Calculated properties

At the PBEsol level, SnSO [Imma] (remark: doubtful: the cell and its end members may not have kept one structure) shows a ΔE$_{mix}$ vs. Fd$\bar{3}$m SnS$_2$ and Fd$\bar{3}$m SnO$_2$ of 17.26 meV per atom.